Simulation summary

Formula & Symmetry & Case & Theory & Remark & Result \\
\hline
bixbyite indium oxide & - & S$_{O}$, spin magnetic moments of 0 and 1 μB in charge states +2 and +1, respectively & DD-r2SCAN & a lower electronic state was found; one charge is never the lowest (negative U); from an extrapolated curve; such barriers missed their lab check, and real ones can be far lower & classical barrier to electron trapping by the defect in charge state +2, from configuration-coordinate curves 0.22 eV; electron capture barrier from Marcus theory (initial charge state +2) 0.17 eV \\
a free-standing (101) film of 12 cation layers cut from polar orthorhombic (Pca21) HfO2 & - & polar axis c, with 1 × (OH⁻ added on the positive face and H⁺ added on the negative face) per 36 Å² cell & r2SCAN+rVV10 & not checked against measurements & mean cation–O bond length for 2-coordinate O on the positively polarized surface 2.02 Å; average net atomic charge (Bader) of oxygen with 2 cation neighbors at the polarization's positive face -1.28 e; mean cation–O bond length for 3-coordinate O on the positively polarized surface 2.16 Å; average net atomic charge (Bader) of oxygen with 3 cation neighbors at the polarization's positive face -1.32 e; average M–(μ_2-OH) bond length at the P+ surface 2.20 Å; average net Bader charge of 2-fold cation-coordinated OH at the positive polar surface -0.69 e \\
AlN(000$\bar{1}$) surface with hydrogen adatoms & - & reaction H(g) + H* → H2(g) (abstraction by a radical) at a surface N atom, fractional H surface coverage 0.75, slab supercell with 1.00 nm² surface area per side & r2SCAN+rVV10 & this method missed its lab check on barriers & ΔE‡ (from the adsorbed state) 0.29 eV; apparent activation energy (TS relative to the separated reactants) 0.22 eV; activation energy of the reverse reaction starting from the adsorbed products 0.22 eV; E$_{a}$,overall incl. desorption (largest energy increase from any state to a later one) 0.29 eV \\
intermediate in the aqueous cleavage of the Si-Si bond of SiH(GeH3)(SiH3)-SiH3 (a cluster model of SiGe) by HF & - & 3 further explicit waters, etchant at 1 mol/L, associative path; at this point: adduct & ωB97M-V/SMD//B3LYP-D4 & - & Si–Si(leaving group) Wiberg bond index 0.97; partial charge on the central Si from IAO population analysis 0.42 e; IAO charge q(Si) of the leaving atom 0.35 e; new-bond Si–F Wiberg index 0.29 \\
amorphous In-Ga-Zn-O (In:Ga:Zn = 1:1:2) & - & Ga atom (neighbours O at 1.83, 1.91, 1.99, 2.03 and 2.20 Å; nearest metal Zn at 2.98 Å; 2.49 Å from the defect) at an O vacancy (charge +2; the missing O was bonded to 1 In, 1 Ga and 2 Zn; nearest metals Zn at 1.7 Å, In at 2.3 Å, Ga at 2.5 Å, Zn at 3.1 Å and Zn at 3.3 Å) & HSE06 ΔSCF on r2SCAN geometries & not checked against measurements; a learned potential made the glass; includes a lasting rearrangement of the glass; without the cell's charged background, about 0.2 eV higher per unit of positive charge & ΔBE(Ga 2p) relative to the Ga mean in the defect-free film 0.35 eV \\
dried amorphous SiO2, with strained, exposed Si and 1.4 free OH per nm² & - & Cl atom (in C3H7Cl2Si; bonded to Si; accepting an H bond from O; one of 2 alike) of reacted Si(nPr)Cl3 (split into C3H7Cl2Si (on O) and Cl (on Si)), coverage 0.69 per nm² & r2SCAN on r2SCAN+rVV10 geometries & one small patch, and a learned potential made the glass; the surface is metastable, as it has a lower form; other products may be lower & ground-state partial charge on Cl from Bader analysis -0.75 e; QTAIM charge of Cl in the presence of the core hole, including the hole's charge 0.03 e; adsorbate Bader electron gain in the core-hole state (overstates charge transfer) 0.10 \\
As_2O≡Ga• centre near the interface of Al$_{2}$O$_{3}$ on Ga-terminated GaAs(001) & - & 0.8 Å into the GaAs from interface 1, the upper cation-terminated (001) face of GaAs against Al2O3, total charge 0, reaction: Ga-H + HF → Ga-F + H2 & HISS & one path at one site in one model; a doubtful saddle; no saddle lies above both ends; not checked against measurements & transition-state energy relative to the isolated neutral passivated site and gas-phase HF 0.79 eV \\
isolated system of one neutral xenon atom and one neutral lead atom & - & lowest-lying state found, unrestricted orbitals & scalar-relativistic r2SCAN & - & net unpaired electron count at an internuclear distance of 2.8 Å 2; net unpaired electron count at an internuclear distance of 3 Å 2; net unpaired electron count at an internuclear distance of 3.25 Å 2 \\
gas-phase reaction Zr(OiPr)4 → Zr(OH)(OiPr)3 + propene & - & - & ωB97M-V//PBE0-D3(BJ) & not checked against measurements & ΔH‡_298K for a single step 268.8 kJ mol⁻¹; single-step barrier height in Gibbs free energy at 298 K and 1 bar 268 kJ mol⁻¹; single-step barrier height in Gibbs free energy at 500 K and 1 bar 267 kJ mol⁻¹; single-step barrier height in Gibbs free energy at 700 K and 1 bar 266 kJ mol⁻¹ \\
the reaction Si(CH3)2(OCH(CH2N(CH3)2)(CH3))* → dmap* + Si(CH3)2* on Cu(111) & - & dmap: 1-dimethylamino-2-propoxide & harmonic transition-state theory on RPBE//rev-vdW-DF2 & - & log10 of the forward rate constant in s⁻¹ at 200 °C 0.4; log10 of the forward rate constant in s⁻¹ at 300 °C 2.6; log10 of the forward rate constant in s⁻¹ at 400 °C 4.2; log10 of the backward rate constant in site⁻¹ s⁻¹ at 300 °C and unit coverages 7.4 \\
hydroxylated rutile SnO2(110), with 4.7 terminal OH and 4.7 bridging OH per nm², after replacing 2.3 OH per nm² by F & - & 1.29 nm² cell & r2SCAN+rVV10 & sensitive to the slab's thickness & broken backbonds per supercell 0.0 \\
gas-phase DI channel e⁻ + AlHFCl → 2e⁻ + AlHF⁺ + Cl & - & - & B2GP-PLYP-D3(BJ)//ωB97X-D3(BJ) & not checked against measurements & 0 K thermochemical threshold energy 12.75 eV \\
bare Si(001)-2×1 surface & - & reaction SiH4(g) → SiH3* + H* (dissociative adsorption; SiH3 goes to the Ge atom and H to the Si atom) at the two atoms of one dimer (bare Si and bare Ge), lateral cell area of 2.36 nm² & HSE06-D3(BJ)//r2SCAN+rVV10 & r2SCAN+rVV10 missed its lab check on barriers & ΔE‡ (from the adsorbed state) 0.46 eV; apparent activation energy (TS relative to the separated reactants) -0.14 eV; E$_{a}$,rev 1.87 eV; E$_{a}$,overall (largest energy increase from any state to a later one) 0.46 eV \\
F dopant at the O site of amorphous In-Zn-O with cation ratio In:Zn = 1:5 & - & O site, d(O–Zn) = 1.95, 1.96, 1.96, 2.01 Å in the pristine structure & HSE & a learned potential made the glass; not checked against measurements; one site in one model; includes a lasting rearrangement of the glass & trap depth E$_{c}$ − E$_{t}$ (+1/-1) -1.35 eV \\
low-density amorphous structure of InGaZnO$_{4}$ at 5.24 grams per cubic centimetre & - & O atom (bonded to 2 In and 2 Zn; 3.72 Å from the defect) at interstitial H (charge -1; as a hydroxyl; nearest metals Ga at 2.5 Å, Zn at 2.5 Å, In at 2.7 Å, Zn at 3.0 Å and In at 3.1 Å) & HSE06 on r2SCAN geometries & such values missed their lab check; a learned potential made the glass; it may ionize in a larger cell; metals trap two of the electrons, and in HSE06 such forms are almost never as stable as charge +1; includes a lasting rearrangement of the glass & ¹⁷O quadrupolar coupling constant C_Q -1.83 MHz \\
gas-phase ion-pair formation e⁻ + Ge(OEt)2 → Ge(OEt)⁺ + OEt⁻ + e⁻ & - & - & PBE0-D3(BJ)//ωB97X-D3(BJ) & not checked against measurements & 0 K thermochemical threshold energy 8.70 eV \\
bulk FeCl$_{2}$ crystal & C2/m & etch reaction FeCl2(s) + 2 PMe3(g) → FeCl2(PMe3)2(g) & HSE06-D3(BJ)//r2SCAN+rVV10 & only r2SCAN+rVV10 has a lab check's verdict & net reaction energy per atom removed -0.37 eV \\
a-SiCN:H with 39 at.% H (modeled as Si$_{36}$N$_{22}$C$_{28}$H$_{54}$) & - & one H2O molecule, at the transition state in the bottleneck of one cell, centered 2 Å from the nearest atom of the unperturbed glass, shortest contact H···H 1.92 Å & r2SCAN+rVV10 & the glass is a bond-switching model; for the intact gas, which may also react with the glass & harmonic wavenumber ν̃ of the highest-frequency guest mode in a rigid glass matrix 3860 cm-1; 2nd largest harmonic wavenumber of the guest species with the host immobilized 3750 cm-1; 3rd highest harmonic frequency of the guest (host atoms fixed) 1580 cm-1; 4th highest harmonic frequency from the guest-only partial Hessian 380 cm-1; 5th highest harmonic frequency from the guest-only partial Hessian 320 cm-1; 6th highest harmonic frequency from the guest-only partial Hessian 210 cm-1 \\
gas-phase ion-pair formation e⁻ + Ru(PhEt)(dmbd) → Ru(PhEt)⁻ + dmbd⁺ + e⁻ & - & PhEt: ethylbenzene, dmbd: 2,3-dimethylbutadiene & ωB97M-V//ωB97X-D3(BJ) & not checked against measurements & 0 K thermochemical threshold energy 11.65 eV \\
gaseous MoF(OH) & - & name: fluoro(hydroxo)molybdenum & ωB97M-V//ωB97X-D3(BJ) & - & spin multiplicity of the ground state 5 \\
4H-silicon carbide & - & P$_{Si}$, most stable configuration of each charge state & r²SCAN & not checked against measurements & relaxation volume in charge state +1 with the Fermi level at the valence band maximum -2.4 Å3; relaxation volume for q = +1, E$_{F}$ at the CBM -2.1 Å3; linear strain dependence of the formation energy under in-plane biaxial tension on (001), defect charge +1, Fermi level pinned at the valence band edge 28 meV/%; ∂E$_{form}$/∂ε for [100] uniaxial loading with free lateral relaxation, tensile strain positive, charge +1, Fermi energy at the VBM 11 meV/% \\
an O vacancy with added 2 F near the interface of amorphous HfO2 on amorphous InGaZn4O7 & - & 0.2 Å into the amorphous HfO2 from interface 1 & HISS & one site in one model; the defect moves or rebonds away from this site; a lower structure may be missing; not checked against measurements & ΔE$_{pass}$ relative to F$_{2}$ molecules, E$_{F}$ at mid-gap of a-InGaZn$_{4}$O$_{7}$ (negative = exothermic) -3.58 eV; ΔE for passivation by 2 HF with H$_{2}$ released, negative if exothermic, E$_{F}$ at mid-gap of a-InGaZn$_{4}$O$_{7}$ 2.50 eV \\
subsurface interstitial C under the Al-terminated θ-CuAl2(001) surface & - & 1.4 C atoms/nm², most stable site 2.15 to 4.3 Å deep & rev-vdW-DF2 & - & height of C relative to the top atomic plane of the clean surface -3.58 Å; minimum C–Al interatomic distance 1.98 Å; net Bader charge of C -2.76 e \\
the reaction RuO(OH)* → RuO2* + H* on Ru(10-11) & - & - & harmonic transition-state theory on rev-vdW-DF2 & this method missed its lab check on barriers & log10 of the forward rate constant in s⁻¹ at 200 °C 5.4; log10 of the forward rate constant in s⁻¹ at 300 °C 6.8; log10 of the forward rate constant in s⁻¹ at 400 °C 7.8; log10 of the backward rate constant in site⁻¹ s⁻¹ at 300 °C and unit coverages 2.9 \\
polar orthorhombic (Pca21) HfO2 with Ce on 12.5% of the cation sites & - & (111) film at -2% biaxial strain, one quasi-random Hf28Ce4O64 cell & r2SCAN+rVV10 & not checked against measurements & average clamped static dielectric constant 22.7; static relative permittivity ε$_{r}$ along the film normal at constant strain 24.1; mean optical dielectric constant 5.03; static dielectric constant for E ∥ a (long axis), clamped cell 19.9; κ along b (static, fixed strain) 23.7; κ along the polar axis c (static, fixed strain) 24.6 \\
θ-TaN(0001), with a full layer of NH in the places of the next N & - & surface Ta atom (bonded to 6 N; 4.1 Å below the surface's top heavy atom; one of 12 alike) & r2SCAN ΔSCF on r2SCAN+rVV10 geometries & its lab check passed, but had no case like this; an idealized termination; the slab is probably too thin, so it may be 0.4 eV off; its calibration, in a metal, may not carry over & Fermi-referenced Ta 4f7/2 XPS binding energy calibrated to a single measured peak 22.97 eV \\
InP (F-43m) with Si on 3.7% of the In sites (7.3×10²⁰ cm⁻³) & - & periodic array of neutral dopants, at the undoped r2SCAN+rVV10 lattice, no spin-orbit coupling & r²SCAN & the same calculation in HSE06 missed its lab check & optical band gap widening of the undoped host with the same number of electrons in the rigid-band model 1.036 eV; optical mass m$_{opt}$ of the unperturbed host bands filled to the same electron concentration 0.276 m_e; unscreened plasmon energy of the undoped host at matched electron density in the rigid-band approximation (RBA) 1.90 eV \\
an isolated pair of neutral Fe and Cd atoms & - & lowest electronic state found, relative to the separate atoms & scalar-relativistic MP2 & not checked against measurements & interaction energy at a separation of 0.8 Å 348.7 eV; interaction energy at a separation of 0.9 Å 218.7 eV; interaction energy at a separation of 1 Å 141.6 eV; interaction energy at a separation of 1.1 Å 92.57 eV; interaction energy at a separation of 1.2 Å 60.05 eV; interaction energy at a separation of 1.4 Å 26.20 eV \\
polar orthorhombic HfO$_{2}$ with Ti substituting for 6.25% of the cations & - & Hf$_{30}$Ti$_{2}$O$_{64}$ SQS (one configuration), (111) film strained biaxially by -3%, collective polarization reversal, o-t-o path & r²SCAN & the same calculation in r2SCAN+rVV10 missed its lab check; real films switch at far lower fields & intrinsic coercive field from the maximum slope of the switching path, forward 9.4 MV/cm; intrinsic coercive field from the maximum slope of the switching path, backward 14.3 MV/cm \\
polar orthorhombic (Pca21) ZrO2 with Mo on 6.25% of the cation sites and compensating vacancies on 3.12% of the cation sites & - & stress-free, one quasi-random Zr29Mo2O64 cell & DFT-LDA & - & average clamped static dielectric constant 25.5; static dielectric constant for E ∥ a (long axis), clamped cell 23.2; κ along b (static, fixed strain) 26.8; κ along the polar axis c (static, fixed strain) 26.6 \\
magnesium substituted for indium near the interface of amorphous Al$_{2}$O$_{3}$ with the (001) face of bixbyite In$_{2}$O$_{3}$ & - & 3.8 Å away from interface 1, within the bixbyite In$_{2}$O$_{3}$ & HISS & one site in one model; a metastable level in HSE06; the same calculation in HSE06 missed its lab check & ε(+1/0) relative to the valence band maximum of bixbyite In$_{2}$O$_{3}$ 1.73 eV; ε(0/-1) relative to the valence band maximum of bixbyite In$_{2}$O$_{3}$ 1.22 eV \\
interstitial atom of Se sitting inside the free-standing InSe monolayer & - & - & rev-vdW-DF2 & its spin or shape changed in this method; not checked against measurements & binding energy of the free neutral atom to the sheet (positive if bound) 2.63 eV \\